DFT results

Formula & Space group & Case & Method & Result \\
\hline
C22H20CoN6O10 & P-1 & - & r²SCAN+rVV10 & magnetisation 0.064 T \\
SnMgO₃ & R3c & - & r2SCAN & distance to the next valence band 0.00 eV \\
Ga₂AgSc₅ & I4/mcm & - & r2SCAN & permittivity at 633 nm (ε1) -5.6; permittivity at 633 nm (ε2) 10 \\
BiYTl₂S₄ & P2/m & - & r²SCAN+rVV10 & nearest neighbours (Y–S) 2.76 Å; nearest neighbours (Bi–S) 2.82 Å; nearest neighbours (Tl–S) 3.17 Å \\
CsPCl₆ & R3̄m & - & r²SCAN+rVV10 & formation energy -1.20 eV per atom \\
SnGaRbF₆ & P3 & Mössbauer hyperfine parameters of 119Sn & r2SCAN & isomer shift against CaSnO3 or SnO2 (Sn) 4.03 mm/s; quadrupole splitting (Sn) 1.07 mm/s; field gradient Vzz (Sn) -12.9 ×10²¹ V/m²; field gradient's asymmetry (Sn) 0.00 \\
Pd₂HfY & R3̄m & - & r2SCAN & mean Bader basin volume (Y) 15.5 Å³; mean Bader basin volume (Hf) 16.5 Å³; mean Bader basin volume (Pd) 25.4 Å³ \\
Rh₉Hf₃Y₃Si₂ & P6̄2m & - & r2SCAN & mean Bader basin volume (Y) 14.1 Å³; mean Bader basin volume (Hf) 13.3 Å³; mean Bader basin volume (Rh) 20.7 Å³; mean Bader basin volume (Si) 11.2 Å³ \\